At the DFT (r2SCAN) level, the (100) tetragonal BiLaY surface in P4/nmm (6.9 Å film) shows an E_surf of 0.95 J/m². According to DFT-PBEsol, the (100) surface of HfPtZn in Cmcm (6.5 Å film) has an E_surf of 2.04 J/m². According to HISS, the (11-20) rhombohedral Cr4V3 surface in R3m (8.1 Å film) (remark: doubtful: it includes the strain energy of another functional's geometry) has an E_surf of 3.48 J/m². At the DFT (r2SCAN) level, the (110) tetragonal PtRh4Ta5 surface in P4/mmm (4.0 Å film) shows an E_surf of 2.66 J/m². At the SCAN level, the (100) tetragonal NaORb surface in P4/nmm (4.0 Å film) (remark: doubtful: it includes the strain energy of another functional's geometry) shows an E_surf of 0.24 J/m². According to PET-MAD-S 1.6+D3(BJ) (machine-learned potential), the (10-10) surface of MgPdF6 in R-3 (4.3 Å film) has an E_surf of 0.98 J/m². According to PET-MAD-S 1.6 (machine-learned potential), the (110) surface of CuAuSn in F-43m (8.6 Å film) has an E_surf of 0.88 J/m². According to WC, the (101) tetragonal NaO2Tl surface in I4_1/amd (4.3 Å film) (remark: doubtful: it includes the strain energy of another functional's geometry) has an E_surf of 0.55 J/m².